First-principles data

TaPtS<sub>2</sub>Se<sub>2</sub> [P3m1], neutral Se vacancy (VSe) (next to 3 Pt), calculated in a cell of 24 atoms by HSE06 hybrid DFT → DOS within ~0.4 eV of E<sub>F</sub> 0.285 states/eV per atom
ordered W<sub>0.5</sub>Mo<sub>0.5</sub>Al<sub>5</sub> [P312], neutral W on the Al site (WAl) (site 2 of 5), calculated in a cell of 36 atoms by r2SCAN meta-GGA → DOS within ~0.4 eV of E<sub>F</sub> 0.280 states/eV per atom
SrPtGa<sub>3</sub> [I4mm], substitutional Zn impurity at the Pt site (ZnPt), substitution level 1/5 by r2SCAN meta-GGA → DOS within ~0.4 eV of E<sub>F</sub> 0.383 states/eV per atom
Sc5BiTe4 [Immm], neutral Sc vacancy (site 3 of 3), 30-atom cell by optB86b-vdW → DOS within ~0.4 eV of E<sub>F</sub> 0.681 states/eV per atom
Au<sub>3</sub>Cu<sub>7</sub> [P-1], neutral Cu vacancy (VCu) (site 4 of 4), calculated in a cell of 30 atoms by r2SCAN meta-GGA → DOS within ~0.4 eV of E<sub>F</sub> 0.276 states/eV per atom
TiSbSe<sub>4</sub>, neutral Sb vacancy (VSb) in a sheet, calculated in a cell of 36 atoms by HSE06 hybrid DFT → DOS within ~0.4 eV of E<sub>F</sub> 0.150 states/eV per atom
Ta<sub>2</sub>Nb<sub>4</sub>Si<sub>5</sub> [C2/c], neutral Si vacancy (VSi) (next to 5 Nb, 3 Si and 2 Ta), calculated in a cell of 44 atoms by SOGGA → DOS within ~0.4 eV of E<sub>F</sub> 0.503 states/eV per atom
ordered Ta<sub>0.875</sub>Nb<sub>0.125</sub>C [P2/m], substitutional Si impurity at the C site (SiC) (site 4 of 4), substitution level 1/16 by GGA-PBEsol → DOS within ~0.4 eV of E<sub>F</sub> 0.316 states/eV per atom
NiBi<sub>2</sub>O<sub>6</sub> [P4<sub>2</sub>/mnm] by GGA-PBEsol → DOS within ~0.4 eV of E<sub>F</sub> 0.400 states/eV per atom, spin polarisation near the Fermi level 16.23 %, maximum site-projected spin moment 0.349 μB
Ti<sub>2</sub>C [I4<sub>1</sub>/amd], substitutional Ru impurity at the Ti site (RuTi), substitution level 1/16 by GGA-PBEsol → DOS within ~0.4 eV of E<sub>F</sub> 0.672 states/eV per atom
Mg<sub>3</sub>Zr [P6<sub>3</sub>/mmc], neutral Mg vacancy (VMg), calculated in a cell of 24 atoms by HSE06 hybrid DFT → DOS within ~0.4 eV of E<sub>F</sub> 0.546 states/eV per atom
VPd<sub>6</sub>Cu<sub>5</sub> [C2/m], substitutional Pt impurity at the Cu site (Pt<sub>Cu</sub>) (site 3 of 3), substitution level 1/15 by GGA-PBEsol → DOS within ~0.4 eV of E<sub>F</sub> 0.681 states/eV per atom
Ba<sub>2</sub>Ag<sub>4</sub>Sn<sub>3</sub>Bi [P-4m2] by GGA-PBEsol → DOS within ~0.4 eV of E<sub>F</sub> 0.447 states/eV per atom
FeNi3B2 [C2], neutral Ni vacancy (next to 4 B, 4 Fe and 7 Ni), 36-atom cell by GGA-PBEsol → DOS within ~0.4 eV of E<sub>F</sub> 0.701 states/eV per atom, spin polarisation near the Fermi level -22.62 %, total magnetization of the cell 13.17 μB, maximum site-projected spin moment 2.179 μB
Ti<sub>2</sub>Se<sub>3</sub> [R-3], neutral interstitial H atom (H<sub>i</sub>), calculated in a cell of 30 atoms by r2SCAN meta-GGA → DOS within ~0.4 eV of E<sub>F</sub> 0.612 states/eV per atom
AlSi<sub>2</sub>O<sub>6</sub> [C222] by r²SCAN+SOC → DOS within ~0.4 eV of E<sub>F</sub> 0.589 states/eV per atom